Computed values

Within r²SCAN+rVV10, tetragonal Cl2 Co4 Cs3 Se4 (space group I4/mmm) (remark: the magnetic order is undecided) is found to have a highest magnetic moment on any atom of 2.16 μ_B, a μ0M of 0.00 T, an absolute spin polarisation at the Fermi level of 0.0 % and a min(E_non-FM) − EFM of -4 meV per magnetic atom.
monoclinic Fe1 O6 Si2 Zn1 (space group C2/c) was studied in r²SCAN+U, where its highest magnetic moment on any atom equals 3.43 μ_B, its μ0M equals 0.00 T and its min(E_non-FM) − EFM equals -1 meV per magnetic atom.
Within r²SCAN, orthorhombic Ag1 F4 Li2 (space group Aea2) is found to have a highest magnetic moment on any atom of 0.45 μ_B, a μ0M of 0.00 T and a min(E_non-FM) − EFM of -67 meV per magnetic atom.
orthorhombic Cr1 Sb1 Te1 (space group Pca2₁) was studied in r²SCAN+rVV10, where its highest magnetic moment on any atom equals 3.13 μ_B, its μ0M equals 0.48 T and its min(E_non-FM) − EFM equals 32.2 meV per magnetic atom.
Within r²SCAN, tetragonal As1 Co4 Ga1 Mn2 (space group P4/mmm) is found to have a highest magnetic moment on any atom of 3.20 μ_B, a μ0M of 1.27 T, an absolute spin polarisation at the Fermi level of 75 % and a min(E_non-FM) − EFM of 171 meV per magnetic atom.
monoclinic Mn2 Mo3 O11 (space group C2) was studied in r²SCAN+U, where its highest magnetic moment on any atom equals 4.07 μ_B, its μ0M equals 0.00 T and its min(E_non-FM) − EFM equals -4.4 meV per magnetic atom.
tetragonal CoSe was studied in r²SCAN, where its highest magnetic moment on any atom equals 1.66 μ_B, its μ0M equals 0.00 T, its absolute spin polarisation at the Fermi level equals 0.0 % and its min(E_non-FM) − EFM equals -72.6 meV per magnetic atom.
Within r²SCAN, orthorhombic B1 Mn1 Re1 (space group Pnma) is found to have a highest magnetic moment on any atom of 2.20 μ_B, a μ0M of 0.86 T, an absolute spin polarisation at the Fermi level of 13 % and a min(E_non-FM) − EFM of 12 meV per magnetic atom.
NaCuMn2O6 (space group R3) was studied in r²SCAN+U (remark: the magnetic order is undecided), where its highest magnetic moment on any atom equals 2.68 μ_B and its μ0M equals 0.39 T.
trigonal C1 S2 U3 (space group P-3m1) was studied in r²SCAN (remark: the magnetic order is undecided), where its highest magnetic moment on any atom equals 2.25 μ_B, its μ0M equals 0.00 T, its absolute spin polarisation at the Fermi level equals 0.0 % and its min(E_non-FM) − EFM equals -14 meV per magnetic atom.
triclinic Cs3 Ni1 O6 (space group P-1) was studied in r²SCAN+U, where its highest magnetic moment on any atom equals 0.80 μ_B, its μ0M equals 0.15 T and its min(E_non-FM) − EFM equals 2 meV per magnetic atom.
Within r²SCAN, monoclinic Fe1 Na4 O3 (space group Cm) is found to have a highest magnetic moment on any atom of 3.08 μ_B, a μ0M of 0.00 T and a min(E_non-FM) − EFM of -26 meV per magnetic atom.